{"formula": "Hg3STe2", "sg": "No. 186", "xc": "r²SCAN", "volume [Å³/atom]": 32}
{"formula": "AlO", "sg": "No. 139", "xc": "PBEsol+D3", "volume [Å³/atom]": 13}
{"formula": "NbScO4", "sg": "No. 15", "xc": "PBEsol", "volume [Å³/atom]": 11}
{"formula": "Sn2AuAg3", "sg": "No. 164", "xc": "AM05", "volume [Å³/atom]": 19}
{"formula": "GaPt2Hf", "sg": "No. 194", "xc": "SCAN+rVV10", "volume [Å³/atom]": 16}
{"formula": "thortveitite-type Ca2As2O7", "xc": "MACE-MPA-0+D3(BJ) (machine-learned potential)", "volume [Å³/atom]": 15}
{"formula": "YSc3O8", "sg": "Cm", "case": "+0.8% biaxial strain in the (010) plane", "xc": "SevenNet-l3i5 (machine-learned potential)", "volume [Å³/atom]": 12}
{"formula": "Nb2CaBaO6", "sg": "No. 225", "case": "at a pressure of 7.5 GPa", "xc": "LDA", "volume [Å³/atom]": 12}